Calculated properties

At the LC-ωPBE-D3(BJ)/SMD//B3LYP-D4 level, the aqueous cleavage of the Si-N bond of Si(OH)3-NHSi(OH)3 (a cluster model of silicon nitride) by H3PO4 (3 further explicit waters, etchant at 1 mol/L, an alternative to the lowest path found, associative path) (remark: this method missed its lab check; ωB97M-V's Si-N barriers are far below those from measured etch rates) shows a largest free energy barrier at 25 °C measured from the reactants or any preceding minimum of 37.1 kJ mol⁻¹.

According to LC-ωPBE-D3(BJ)/SMD//B3LYP-D4, the aqueous oxidation of the Si-Si bond of SiF-Si across the dimer of a nine-atom cage cut from Si(100) and capped with H (a cluster model of silicon) by HO2⁻ (extra explicit H2O: 3, etchant: 1 mol/L, reaction type: multistep oxidation) (remark: this method missed its lab check; rough, as its top isn't a saddle) has a largest free energy barrier at 25 °C measured from the reactants or any preceding minimum of 30.3 kJ mol⁻¹ and a log10 of the per-bond transition state theory rate in s⁻¹ at 25 °C in 1 M etchant of 7.5.

According to PBE0-D3(BJ)/SMD//B3LYP-D4, the NH$_3$-assisted W-O hydrolysis step in aqueous etching of WO$_3$ (modeled by the WO$_2$(OH)-OWO$_2$OH cluster) (3 extra explicit H2O, [etchant] = 1 M, hydrolysis pathway) (remark: this method missed its lab check; the vibrations don't confirm a saddle; the metal has fewer neighbors than in many solids, so may react far more easily than its film; the metal may hold too few waters; ωB97M-V's barriers on metals are below measured ones; forms with a further bridge, which can be much lower, were left out) has a largest free energy barrier at 25 °C measured from the reactants or any preceding minimum of 50.2 kJ mol⁻¹ and a log10 of the per-bond transition state theory rate in s⁻¹ at 25 °C in 1 M etchant of 4.0.

According to ωB97M-V/C-PCM//B3LYP-D4, the aqueous cleavage of the Si-Ge bond of SiH2(GeH3)-GeH3 (a cluster model of SiGe) by HF2⁻ (2 further explicit waters, etchant at 1 mol/L, an alternative to the lowest path found, associative path) (remark: this method missed its lab check; ωB97M-V's barriers for Ge and SiGe are far above those from measured etch rates) has a largest free energy barrier at 25 °C measured from the reactants or any preceding minimum of 95.4 kJ mol⁻¹.

According to PBE0-D3(BJ)/SMD//B3LYP-D4, the aqueous cleavage of the Sc-O bond of Sc(OH)F(H2O)-OSc(OH)2(H2O) (a cluster model of Sc2O3) by F⁻ (3 further explicit waters, etchant at 1 mol/L, a path on which the metal first binds the new group) (remark: this method missed its lab check; the metal has fewer neighbors than in many solids, so may react far more easily than its film; the metal may hold too few waters; ωB97M-V's barriers on metals are below measured ones; forms with a further bridge, which can be much lower, were left out) has a largest free energy barrier at 25 °C measured from the reactants or any preceding minimum of 42.7 kJ mol⁻¹ and a log10 of the per-bond transition state theory rate in s⁻¹ at 25 °C in 1 M etchant of 5.3.

At the LC-ωPBE-D3(BJ)/SMD//B3LYP-D4 level, Si-Si bond cleavage in Si(SiH$_3$)F$_2$-SiH$_3$ (a cluster model of silicon) by F⁻ in aqueous solution (with 6 extra explicit water molecules and 1 M etchant, via an associative route other than the lowest route identified) (remark: this method missed its lab check) shows a largest free energy barrier at 25 °C measured from the reactants or any preceding minimum of 75.9 kJ mol⁻¹.

According to ωB97M-V/SMD//B3LYP-D4, W–O bond cleavage in WO$_2$(OH)-OWO$_2$OH (a cluster model of WO$_3$) by HF in aqueous solution (extra explicit waters: 3, etchant: 1 M, path: new group binds to the metal first) (remark: this method missed its lab check; the metal has fewer neighbors than in many solids, so may react far more easily than its film; the metal may hold too few waters; ωB97M-V's barriers on metals are below measured ones; forms with a further bridge, which can be much lower, were left out) has a largest free energy barrier at 25 °C measured from the reactants or any preceding minimum of 56.7 kJ mol⁻¹ and a log10 of the per-bond transition state theory rate in s⁻¹ at 25 °C in 1 M etchant of 2.9.

At the ωB97M-V/SMD//B3LYP-D4 level, the aqueous cleavage of the Si-O bond of Si-OH at a corner of the cube Si8O12, whose other corners bear H (a cluster model of SiO2) by OH⁻ (3 extra explicit H2O, [etchant] = 1 M, associative pathway) (remark: this method missed its lab check) shows a largest free energy barrier at 25 °C measured from the reactants or any preceding minimum of 65.3 kJ mol⁻¹, a log10 of the per-bond transition state theory rate in s⁻¹ at 25 °C in 1 M etchant of 1.4 and a base-10 logarithm of the second-order rate constant per bond in L/(mol·s) from the Eyring equation at 25 °C and infinite dilution of 4.7.

At the DLPNO-CCSD(T)/CBS//B3LYP-D4 plus ωB97M-V/SMD solvation level, the Si–C bond-breaking reaction of SiF$_3$-CH$_2$CH$_2$SiH$_3$ (a cluster modeling SiC or SiCO) with F⁻ in water (with 3 extra explicit water molecules and 1 M etchant, via an associative route other than the lowest route identified) (remark: this method missed its lab check) shows a largest free energy barrier at 25 °C measured from the reactants or any preceding minimum of 143.9 kJ mol⁻¹.

According to ωB97M-V/SMD//B3LYP-D4, the aqueous cleavage of the Si-Br bond of Si(SiH3)3-Br (a cluster model of silicon after a halogen's etch) by HF (6 further explicit waters, etchant at 1 mol/L, associative path) (remark: this method missed its lab check; rough, as its top isn't a saddle) has a largest free energy barrier at 25 °C measured from the reactants or any preceding minimum of 33.8 kJ mol⁻¹, a log10 of the per-bond transition state theory rate in s⁻¹ at 25 °C in 1 M etchant of 6.9 and a base-10 logarithm of the second-order rate constant per bond in L/(mol·s) from the Eyring equation at 25 °C and infinite dilution of 6.9.

At the PBE0-D3(BJ)/SMD//B3LYP-D4 level, the nucleophilic cleavage by F⁻ of the Si–N bond in the Si(NH$_2$)$_2$(OH)-NHSiH$_3$ cluster model of Si3N4 in aqueous media (2 extra explicit H2O, [etchant] = 1 M, associative pathway) (remark: this method missed its lab check; ωB97M-V's Si-N barriers are far below those from measured etch rates) shows a largest free energy barrier at 25 °C measured from the reactants or any preceding minimum of 61.7 kJ mol⁻¹ and a log10 of the per-bond transition state theory rate in s⁻¹ at 25 °C in 1 M etchant of 2.0.

According to LC-ωPBE-D3(BJ)/SMD//B3LYP-D4, In–O bond cleavage in In(OH)$_2$(H$_2$O)-OIn(OH)$_2$(H$_2$O) (a cluster model of In$_2$O$_3$) by H$_3$PO$_4$ in aqueous solution (extra explicit waters: 3, etchant: 1 M, path: new group binds to the metal first) (remark: this method missed its lab check; the metal has fewer neighbors than in many solids, so may react far more easily than its film; the metal may hold too few waters; ωB97M-V's barriers on metals are below measured ones; forms with a further bridge, which can be much lower, were left out) has a largest free energy barrier at 25 °C measured from the reactants or any preceding minimum of 49.5 kJ mol⁻¹ and a log10 of the per-bond transition state theory rate in s⁻¹ at 25 °C in 1 M etchant of 4.1.

At the ωB97M-V/C-PCM//B3LYP-D4 level, Si–C bond cleavage in the SiC or SiCO cluster model Si(OH)$_2$F-CH$_2$SiH$_3$ by NH$_2$O⁻ in aqueous solution (with 3 extra explicit water molecules and 1 M etchant, via an associative route other than the lowest route identified) (remark: this method missed its lab check) shows a largest free energy barrier at 25 °C measured from the reactants or any preceding minimum of 137.8 kJ mol⁻¹.

According to ωB97M-V/C-PCM//B3LYP-D4, the aqueous cleavage of the Si-Ge bond of SiH(GeH3)2-GeH3 (a cluster model of SiGe) by F⁻ with NH4⁺ (3 further explicit waters, etchant at 1 mol/L, its parts already together, associative path) (remark: this method missed its lab check; ωB97M-V's barriers for Ge and SiGe are far above those from measured etch rates) has a largest free energy barrier at 25 °C measured from the reactants or any preceding minimum of 89.6 kJ mol⁻¹ and a log10(k$_{Eyring}$/s⁻¹) per bond at 25 °C with 1 mol/L pre-associated etchant of -2.9.

At the ωB97M-V/SMD//B3LYP-D4 level, aqueous-phase scission of the silicon–oxygen bond in Si(OSiH$_3$)(OH)$_2$-OH (a molecular model for SiO$_2$) by the H$_2$PO$_4$⁻ ion (with 3 extra explicit water molecules and 1 M etchant, via an associative route other than the lowest route identified) (remark: this method missed its lab check) shows a largest free energy barrier at 25 °C measured from the reactants or any preceding minimum of 47.7 kJ mol⁻¹.

According to ωB97M-V/C-PCM//B3LYP-D4, the aqueous cleavage of the Ge-Ge bond of GeH-Ge at a corner of a ten-atom cage cut from germanium and capped with H, as on a (111) face (a cluster model of germanium) by F⁻ (plus 3 explicit H2O, etchant conc. 1 M, proceeding directly with no adduct on a path other than the lowest found) (remark: this method missed its lab check; rough, as a constrained structure stands in for a saddle; ωB97M-V's barriers for Ge and SiGe are far above those from measured etch rates) has a largest free energy barrier at 25 °C measured from the reactants or any preceding minimum of 153.5 kJ mol⁻¹.

At the PBE0-D3(BJ)/SMD//B3LYP-D4 level, Si-N bond breaking by 2 HF (aqueous, Si3N4 cluster model Si(NHSiH$_3$)(OH)$_2$-NHSiH$_3$) (reactants plus 3 explicit H2O, preformed etchant complex conc. 1 M, associative mechanism, alt. to lowest path found) (remark: this method missed its lab check; ωB97M-V's Si-N barriers are far below those from measured etch rates) shows a largest free energy barrier at 25 °C measured from the reactants or any preceding minimum of 51.6 kJ mol⁻¹.

According to ωB97M-V/SMD//B3LYP-D4, hydrolytic cleavage of the silicon–oxygen bond of the SiO$_2$ model compound Si(OH)F$_2$-OSiH$_3$ by H2O in an aqueous medium (+4 explicit H2O, pure H2O, associative) (remark: this method missed its lab check) has a largest free energy barrier at 25 °C measured from the reactants or any preceding minimum of 43.7 kJ mol⁻¹ and a log10 of the reaction rate per bond in 1/s from the Eyring equation for pure water at 25 °C of 5.1.

At the PBE0-D3(BJ)/SMD//B3LYP-D4 level, the aqueous cleavage of the Si-O bond of SiF3-OAl(OH)3⁻ (a cluster model of a silicate of Al) by water (+3 explicit H2O, pure H2O, associative) (remark: this method missed its lab check; the metal has fewer neighbors than in many solids, so may react far more easily than its film; the metal may hold too few waters; forms with a further bridge, which can be much lower, were left out) shows a largest free energy barrier at 25 °C measured from the reactants or any preceding minimum of 51.5 kJ mol⁻¹ and a log10 of the reaction rate per bond in 1/s from the Eyring equation for pure water at 25 °C of 3.8.

At the r2SCAN-D4/SMD//B3LYP-D4 level, H$_2$SO$_5$-induced Si–C bond oxidation in aqueous medium for a cluster mimicking low-k SiOC:H (Si(OSiH$_3$)(OH)$_2$-CH$_3$) (stepwise oxidation mechanism, with 3 additional explicit waters, etchant as a preformed complex at 1 M) (remark: this method missed its lab check) shows a largest free energy barrier at 25 °C measured from the reactants or any preceding minimum of 94.7 kJ mol⁻¹ and a log10(k$_{Eyring}$/s⁻¹) per bond at 25 °C with 1 mol/L pre-associated etchant of -3.8.

According to ωB97M-V/SMD//B3LYP-D4, splitting of Si(OH)$_3$–CH$_3$ (a cluster mimicking low-k organosilica) at the Si–C bond by HF under aqueous conditions (4 further explicit waters, etchant at 1 mol/L, a second alternative to the lowest path found, dissociative path) (remark: this method missed its lab check; rough, as a constrained structure stands in for a saddle) has a largest free energy barrier at 25 °C measured from the reactants or any preceding minimum of 184.3 kJ mol⁻¹.

According to r2SCAN-D4/SMD//B3LYP-D4, F⁻-mediated splitting of SiF$_3$-Ge(SiH$_3$)$_3$ (SiGe model cluster) at its Si–Ge bond under aqueous conditions (3 extra explicit H2O, [etchant] = 1 M, associative pathway) (remark: this method missed its lab check; rough, as its top isn't a saddle; ωB97M-V's barriers for Ge and SiGe are far above those from measured etch rates) has a largest free energy barrier at 25 °C measured from the reactants or any preceding minimum of 26.6 kJ mol⁻¹ and a log10 of the per-bond transition state theory rate in s⁻¹ at 25 °C in 1 M etchant of 8.1.

At the ωB97M-V/SMD//B3LYP-D4 level, H$_2$O$_2$/NH$_3$ oxidation of the Ge-H bond in the germanium cluster model Ge(GeH$_3$)$_3$-H, in water (3 additional explicit water molecules, 1 M preassociated etchant, single-step oxidation) (remark: this method missed its lab check; probably too high, as this functional overestimates saddles with a long O-O bond; ωB97M-V's barriers for Ge and SiGe are far above those from measured etch rates) shows a largest free energy barrier at 25 °C measured from the reactants or any preceding minimum of 146.7 kJ mol⁻¹ and a log10(k$_{Eyring}$/s⁻¹) per bond at 25 °C with 1 mol/L pre-associated etchant of -12.9.

According to ωB97M-V/C-PCM//B3LYP-D4, acid hydrolysis of the Al–N bond in the AlN cluster model AlCl2(H2O)-NHAl(OH)2(H2O) by aqueous H3O⁺ (3 extra explicit H2O, [etchant] = 1 M, hydrolysis pathway) (remark: this method missed its lab check; the metal has fewer neighbors than in many solids, so may react far more easily than its film; the metal may hold too few waters; ωB97M-V's barriers on metals are below measured ones; forms with a further bridge, which can be much lower, were left out) has a largest free energy barrier at 25 °C measured from the reactants or any preceding minimum of 22.5 kJ mol⁻¹ and a log10 of the per-bond transition state theory rate in s⁻¹ at 25 °C in 1 M etchant of 8.9.